Calculated properties

When an ordered monolayer of the thiol C11H25NS (R-SH → RS* + ½ H2, R = 11-aminoundecyl) on clean W(110) single-crystal surface (4.72 molecules per nm², 1 per cell) is calculated with rev-vdW-DF2, the number of gauche bonds in the tails is 0 per cell, the mean number of bonds to the surface is 3 per molecule and the mean bond length from the molecule's S to the surface's W is 2.50 Å.
We ran a collision-limit estimate on ωB97M-V//PBE0-D3(BJ) on the gas-phase reaction [IrCl(cod)]2 → 2 IrCl(cod) (cod: 1,5-cyclooctadiene) (remark: not checked against measurements) and found that its log10 of an upper bound on the high-pressure rate constant in s⁻¹ (200 °C) is -8.2, its log10 of an upper bound on the high-pressure rate constant in s⁻¹ (300 °C) is -3.1 and its log10 of an upper bound on the high-pressure rate constant in s⁻¹ (400 °C) is 0.4.
We ran r2SCAN on HSE06 geometries on the sulfur-carbon pair (SO–CSi) in α-quartz SiO2 (charge +1, spin 1/2, about C1 symmetry, nucleus: O with 2 Si at 1.61 Å, 3.17 Å from the atom with the most spin) (remark: in a test radical the isotropic part was over 25% off the all-electron value) and found that its isotropic ¹⁷O hyperfine coupling a is -9.55 MHz and its axial ¹⁷O hyperfine coupling b (A∥ = a + 2b) is -2.82 MHz.
When the etch step (*NH)2(*O)Si(OH) + HCl(g) → (*NH)2SiCl(OH) + *OH (HCl breaking the Si-O back bond) on a-Si2N2O with coverages of 1.7 nm⁻² for NH2, 3.4 nm⁻² for OH and 3.4 nm⁻² for NH (at the Si that starts bonded to O at 1.62, O at 1.66, N at 1.70 and N at 1.73 Å, whose 1.66 Å bond breaks, 1.18 nm² cell) is calculated with transition-state theory on HSE06-D3(BJ)//r2SCAN+rVV10 (remark: r2SCAN+rVV10 missed its lab check on barriers; a higher saddle may lie on the way; its edge-sharing tetrahedra may be unusually reactive; one patch of a glass that a learned potential made; one site of one small amorphous model; the saddle covers only a later part of the step; the surface is metastable, as it has a lower form), the log10 of the rate of crossing the barrier in s⁻¹ (from the gas at 1 Torr, per free site, 250 °C) is -8.5 and the log10 of the rate of crossing the barrier in s⁻¹ (from the gas at 1 Torr, per free site, 600 °C) is -4.0.
When [Ge(HPO4)(H2PO4)(OH)3(H2O)]2- (solvent: water) (octahedral, singlet, ligand bound by 2 phosphoryl O, protonated at phosphoryl O ×3; ligand, in any protonation state: phosphate) is calculated with B3LYP-D4/C-PCM with no outer waters, the shortest bond length from Ge to the ligand's phosphoryl O is 1.918 Å, the longest bond length from Ge to the ligand's phosphoryl O is 1.937 Å, the shortest bond length from Ge to hydroxide is 1.847 Å, the longest bond length from Ge to hydroxide is 1.882 Å and the bond length from Ge to water is 2.090 Å.
When an O atom (bonded to 2 In and 2 Zn; 3.68 Å from the defect) at interstitial H (charge +1; as a hydroxyl; nearest metals Zn at 2.4 Å, Zn at 2.6 Å, In at 2.7 Å, In at 2.9 Å and In at 2.9 Å) in a-InZnO (In:Zn = 2:1) is calculated with r2SCAN (remark: not checked against measurements; a learned potential made the glass; without the cell's charged background, about 0.2 eV higher per unit of positive charge; with the core hole its sign may differ), the initial-state O 1s binding-energy shift (relative to its element's mean in the defect-free film) is -0.29 eV and the initial-state O 1s binding-energy shift (relative to the same atom without the defect) is -0.06 eV.
We ran HSE06 on the hafnium-hafnium pair (HfAl–HfAl) in wurtzite AlN (P63mc, no. 186) (charge -1, spin 1/2, about Cs symmetry, nucleus: Al with 4 N at 1.85 to 1.91 Å, 3.34 Å from the atom with the most spin, mean of 2 alike) (remark: the sign means little, as η is near 1) and found that its quadrupole coupling eQVzz/h of ²⁷Al is -3.17 MHz and its field-gradient asymmetry η is 0.95.
When a Cl atom (in Cl4Mo; bonded to Mo, and to Au of the surface; one of 2 alike) of the adsorbed product of the step MoCl5 → MoCl4* + Cl* on bare Au(111) (coverage 0.86 per nm²) is calculated with r2SCAN ΔSCF on r2SCAN+rVV10 geometries (remark: not checked against measurements; the real surface's full reconstruction is left out; the product may have lower forms), the core-level Cl 2p3/2 binding-energy shift (relative to Cl bonded to H in gaseous HCl, after adding the adsorbate-free surface's work function) is -4.63 eV, the initial-state part of the Cl 2p3/2 shift (relative to Cl bonded to H in gaseous HCl, after adding the adsorbate-free surface's work function) is -0.36 eV and the final-state (screening) part of the Cl 2p3/2 shift (relative to Cl bonded to H in gaseous HCl, after adding the adsorbate-free surface's work function) is -4.27 eV.
We ran r2SCAN on Zn2SnO4 (P4122) with W on 6.25% of the Sn sites (7.7×10²⁰ cm⁻³) (periodic array of neutral dopants, at the undoped r2SCAN lattice) (remark: not checked against measurements; dopant states pin the Fermi level, so the carrier count is an estimate) and found that its change from spin-orbit coupling in the Fermi level's depth in the band (undoped host with as many electrons in rigid bands) is 0.000 eV.
We ran r2SCAN+rVV10 on SiH2(NEt2)2 adsorbed on hydroxylated wurtzite ZnO(0001), with 5.6 bridging OH per nm² (coverage 0.69 per nm², intact) (remark: the slab has an unscreened polarization field; a bond of the surface opens) and found that its net Bader charge on the adsorbate is 0.28 e and its vacuum level shift on adsorption is 0.80 eV.
We ran harmonic transition-state theory on rev-vdW-DF2 on the dissociation of SiI2N(C(CH3)(NCH3))(CH3)* into Me-amd* and SiI2* on Co/Si-terminated CoSi2(110) (Me-amd: N,N'-dimethylacetamidinate) (remark: this method missed its lab check on barriers; an adsorbate has partly split) and found that its log10 of the backward rate constant in s⁻¹ (300 °C, per site at unit coverages) is 5.8.
When an In atom (bonded to 6 O; 3.92 Å from the defect) at an O vacancy with one H 2.9 Å away (charge -1; as H on metal; the missing O was bonded to 2 In and 2 Ga; the metals nearest to the vacant site are Zn at 0.9 Å, In at 2.2 Å, In at 2.4 Å, Ga at 2.6 Å and Zn at 3.4 Å) in amorphous In-Ga-Zn oxide (In:Ga:Zn = 2:3:1) is calculated with LAK on r2SCAN geometries (remark: such values missed their lab check, which had only other elements; a learned potential made the glass; metals trap two of the electrons, and in HSE06 such forms are almost never as stable as charge +1), the quadrupole coupling C_Q of ¹¹⁵In is -133 MHz.
We ran r2SCAN+rVV10 on the reaction Cl* + H* → HCl(g) (recombinative desorption) at two top atoms that face each other across a trough (Ge-Cl and Ge-H) on Si(110) with H termination away from the reaction site (1.25 nm² cell) and found that its zero-point correction to the reaction energy (to the separated products) is -0.07 eV.
When the reaction C2H5* → H* + C2H4(g) (β-hydride elimination; the group's β H atom goes to a surface Sb atom that is three or more bonds from its site) at two bonded surface atoms (In-C2H5 and bare Sb) on otherwise bare InSb(110) (1.80 nm² cell) is calculated with transition-state theory on rev-vdW-DF2//r2SCAN+rVV10 (remark: not checked against measurements; the products lie above the transition state), the log10 of the rate constant of crossing the barrier in s⁻¹ (from the start of the path, 300 °C) is 0.7, the log10 of the rate constant of crossing the barrier in s⁻¹ (from the start of the path, 400 °C) is 2.5 and the log10 of the rate constant of crossing the barrier in s⁻¹ (from the start of the path, 500 °C) is 3.8.
When the reaction Rh(acac)(cod)* → Rh(acac)* + cod* on Rh(211) precovered with 7.3 CO per nm² (1.78 nm² cell, acac: acetylacetonate, cod: 1,5-cyclooctadiene) is calculated with optB88-vdW//rev-vdW-DF2 (remark: the same calculation in rev-vdW-DF2 missed its lab check on clean surfaces' barriers; DFT didn't follow the whole path), the activation barrier from the adsorbed reactant is 2.85 eV and the energy of the transition state relative to the gas-phase reactant is 0.63 eV.
We ran HSE06 ΔSCF on a Ga atom (bonded to 3 N at 1.88 to 1.89 Å; 0.0 Å from the defect's centre; 1.1 Å into the Al0.25Ga0.75N from the interface at the metal face (0001) of Al0.25Ga0.75N) at a Ga dangling bond (backed by three N) (charge +1; 1.1 Å into the Al0.25Ga0.75N from the interface at the metal face (0001) of Al0.25Ga0.75N) in a stack of Si3N4 on the polar faces of Al0.25Ga0.75N (remark: atoms' shifts narrowly missed their lab check; one small model of the interface) and found that its core-level Ga 2p binding-energy shift (relative to the same atom without the defect) is 1.42 eV.
When the elementary step CH2CCH(CH2)O* + * → CH2CH(O)CCH* + H* on Ir(100) is calculated with rev-vdW-DF2, the C-H distance in the transition state (breaking bond) is 1.52 Å, the magnitude of the transition state's imaginary frequency (rigid slab) is 867 cm-1, the net Bader charge on the adsorbate in the transition state is -0.83 e and the zero-point correction to the forward barrier is -0.16 eV.
We ran DD-r2SCAN on manganese incorporated on the aluminum sublattice (MnAl) in corundum (Al2O3) (net spin 4 μB at charge 0 and 5 μB at charge -1) (remark: such values missed their lab check) and found that its vertical emission energy if radiative (electron capture at charge 0) is 3.82 eV, its vertical photoionization energy (electron release from charge -1) is 7.29 eV, its vertical emission energy if radiative (hole capture at charge -1) is 2.86 eV and its vertical photoionization energy (hole release from charge 0) is 6.33 eV.
When a Zn atom (with a share of the trapped electrons; neighbours O at 1.99, 2.01 and 2.08 Å; nearest metal In at 2.69 Å; 1.78 Å from the defect) at an O vacancy holding one H (charge -1; as H on metal; the missing O was bonded to 1 In and 2 Zn; nearest metals Zn at 1.8 Å, In at 1.9 Å, Zn at 1.9 Å, In at 3.1 Å and Ga at 3.5 Å) in amorphous indium gallium zinc oxide with an atomic ratio of In:Ga:Zn = 3:1:2 is calculated with HSE06 ΔSCF on r2SCAN geometries (remark: not checked against measurements; a learned potential made the glass; it may ionize in a larger cell; metals trap two of the electrons, and in HSE06 such forms are almost never as stable as charge +1; without the cell's charged background, about 0.2 eV higher per unit of positive charge), the core-level Zn 2p binding-energy shift (relative to its element's mean in the defect-free film) is 0.12 eV.
When the hydrogen-tin pair (H_i–Sn_Hf) in m-HfO2 (net spin 1 μB at charge 0 and 0 μB at charge -1, in a metastable form at charge -1) is calculated with HSE06 (remark: one charge is never the lowest (negative U); such values missed their lab check), the relaxation energy (charge 0, from the geometry of charge -1) is 1.20 eV, the Huang Rhys factor (charge 0, from the geometry of charge -1) is 23, the effective phonon energy (charge 0, along the 0/-1 configuration coordinate) is 47 meV, the relaxation energy (charge -1, from the geometry of charge 0) is 1.14 eV, the Huang Rhys factor (charge -1, from the geometry of charge 0) is 23 and the effective phonon energy (charge -1, along the 0/-1 configuration coordinate) is 43 meV.
We ran harmonic transition-state theory on r2SCAN+rVV10//rev-vdW-DF2 on HCOOH* → COOH* + H* on Ru(10-15) at a TMM precoverage of 2.2 nm⁻² (1.35 nm² cell, tmm: trimethylenemethane) (remark: the same calculation in rev-vdW-DF2 missed its lab check on clean surfaces' barriers; the layer has a lower arrangement that the search missed; the barrier may be too high, as the path starts above the reactants' lowest state; counts from the reactant's rearranged layer; the top may be too high, as its layer is in a higher form than the reactant's; the search may have missed a lower arrangement of the layer; any barrier to entering the layer is left out) and found that its log10 of the reaction probability per collision from the gas (300 °C, if the layer doesn't block it) is 0.0.
We ran optB88-vdW//rev-vdW-DF2 on (CH3)2NNH2* dissociation into N(CH3)2* and NH2* on Mo(110) with 2.7 preadsorbed CH2CHCH2 per nm² (1.12 nm² cell) (remark: the same calculation in rev-vdW-DF2 missed its lab check on clean surfaces' barriers; the layer rearranges into a higher form than its reference, and a lower one may exist; any barrier to entering the layer is left out) and found that its energy of the transition state relative to the gas-phase reactant is -0.82 eV.
We ran PBEsol on r2SCAN geometries on V migration by the vacancy mechanism in ScAl (Pm-3m) (on Sc's site, paired with a vacancy of Sc) (remark: not checked against measurements) and found that its solute-vacancy binding energy (positive if they attract) is 0.18 eV.
We ran r2SCAN on a Ga atom (bonded to 4 O at 1.83 to 1.85 Å) (the lower in coupling of 2 such) in a-GaZnO (Ga:Zn = 5:1) (defect-free, quenched sample 6) (remark: such values missed their lab check; a learned potential made the glass; the sign means little, as η is near 1) and found that its quadrupole coupling C_Q of ⁷¹Ga is -12.8 MHz and its field-gradient asymmetry η is 1.
When GaInS3 monolayer, α-In2Se3 structure, sulfur-gallium-sulfur-indium-sulfur from the bottom (the polar form is the one with its fourfold metal below, in a form with sixfold metals and the middle anion centred (AbCaB), on its own relaxed lattice) is calculated with PBEsol (remark: not checked against measurements), the energy relative to the polar form is 360.73 meV per 5-atom cell.
We ran HSE06 on r2SCAN geometries on an O atom (bonded to 1 Ga and 3 Zn; 3.33 Å from the defect) at interstitial H (charge +1; as a hydroxyl; nearest metals Zn at 2.4 Å, Zn at 2.5 Å, Zn at 2.5 Å, Ga at 3.0 Å and Zn at 3.0 Å) in a-GaZnO (Ga:Zn = 1:1) (remark: such values missed their lab check; a learned potential made the glass) and found that its quadrupole coupling C_Q of ¹⁷O is 3.37 MHz.
We ran PBEsol ΔSCF on r2SCAN geometries on a cobalt interstitial defect (Co_i) in 4H-SiC (4H polytype, charge -1, atom: C with 4 Si at 1.81 to 1.95 Å and 1 Co at 2.02 Å, 2.0 Å from the defect) (remark: such values missed their lab check) and found that its core-level C 1s binding-energy shift (relative to the same site in the perfect crystal) is -0.34 eV and its core-level C 1s binding-energy shift (relative to the mean over C's sites in the perfect crystal) is -0.36 eV.
When a Ga atom (bonded to 4 O at 1.83 to 1.90 Å) in a-InGaO (In:Ga = 2:1) (defect-free, quenched sample 3) is calculated with r2SCAN (remark: such values missed their lab check; a learned potential made the glass), the quadrupole coupling C_Q of ⁷¹Ga is -18.1 MHz and the field-gradient asymmetry η is 0.64.
When the hydrogen-arsenic pair (H_i–As_Ga) in zinc-blende GaAs (F-43m, no. 216) (charge +1, C3v symmetry) is calculated with RPBE at r2SCAN's lattice, the bond length H-As (at the defect, 64-site cell, one k-point) is 1.560 Å.
When an O atom (bonded to 1 Ga and 2 Zn at 1.82 to 2.00 Å) in a-GaZnO (Ga:Zn = 1:2) (defect-free, quenched sample 3) is calculated with HSE06 on r2SCAN geometries (remark: such values missed their lab check; a learned potential made the glass), the quadrupole coupling C_Q of ¹⁷O is -4.89 MHz.
We ran binary-encounter-Bethe (BEB) theory on G0W0 levels//ωB97X-D3(BJ) on gaseous Ti(OMe)4(OH2) (name: aquatetramethoxotitanium) (remark: not checked against measurements) and found that its total electron-impact ionization cross section at 10 eV is 0.0199 Å², its total electron-impact ionization cross section at 12 eV is 0.997 Å², its total electron-impact ionization cross section at 15 eV is 3.12 Å², its total electron-impact ionization cross section at 20 eV is 8.61 Å², its total electron-impact ionization cross section at 30 eV is 16.7 Å² and its total electron-impact ionization cross section at 50 eV is 24.1 Å².
When a Ga atom (bonded to 4 O; 3.24 Å from the defect) at interstitial H (charge -1; as a hydroxyl; nearest metals Ga at 2.5 Å, In at 2.6 Å, In at 2.7 Å, Zn at 2.8 Å and In at 2.8 Å) in amorphous indium gallium zinc oxide with an atomic ratio of In:Ga:Zn = 3:1:1 is calculated with LAK on r2SCAN geometries (remark: such values missed their lab check; a learned potential made the glass; it may ionize in a larger cell; metals trap two of the electrons, and in HSE06 such forms are almost never as stable as charge +1), the quadrupole coupling C_Q of ⁷¹Ga is -17.1 MHz.